TaCr$_2$CN$_2$ (No. 156) by PBEsol -> V/N 9.0 Å^3/atom
Ca$_3$In$_2$O$_6$ (No. 139) by PBEsol -> V/N 14.4 Å^3/atom
ScCoZn (No. 74), -2% biaxial strain in the (100) plane by PBEsol+DMFT -> largest paramagnetic-state d-shell local moment at long times 0.198 μ_B, highest instantaneous on-site magnetic moment of the d electrons 1.409 μ_B, m*/m$_{band}$ 1.254
LaSH (P-6m2) by PET-OMAD-S (machine-learned potential) -> bulk modulus B$_0$ 64 GPa
ScInPbI$_6$ (No. 149) by PBEsol -> direction-averaged hole mass m$_h$ (harmonic mean) 1.316 mₑ, VRH shear modulus G 4.75 GPa, Young's modulus E in the Hill approximation 12.91 GPa, elastic stiffness coefficient c$_{11}$ 25.80 GPa, elastic stiffness coefficient c$_{12}$ 17.31 GPa
Sr$_3$HfTiO$_7$ (No. 107) by revTPSS -> direction-averaged hole mass m$_h$ (harmonic mean) 1.383 mₑ
Mn$_2$Co$_{21}$B$_6$ (No. 225) by r²SCAN -> V/N 9.7 Å^3/atom
FePdSb (No. 129) by revTPSS -> DOS within ~0.2 eV of E$_F$ 0.706 states/eV per atom, degree of spin polarisation around E$_F$ -35.92 %, largest local spin magnetic moment μ$_{spin}$ 2.686 μ_B
Zn3SSeTe (#44), uniaxial [010] strain of -1.5% by vdW-DF -> calculated direct gap E$_g$,dir 1.297 eV
Al$_2$Ga$_2$STe$_5$ (No. 8) by r²SCAN -> mass per unit volume 4.687 g cm⁻³, average nearest-neighbor distance ⟨d$_{NN}$⟩ 2.515 angstrom, unit-cell parameter a 13.78 angstrom, cell length b 4.085 angstrom, length of lattice vector c 11.95 angstrom, β (conventional cell) 114.6 °
ZrVW (No. 74), +1.2% uniaxial strain along [001] by r²SCAN -> maximum distance from V to its first-shell neighbors 2.654 angstrom, average strain perpendicular to the loading direction -0.460 %
RuO$_4$ (No. 15) by CAM-B3LYP -> calculated electronic band gap 6.90 eV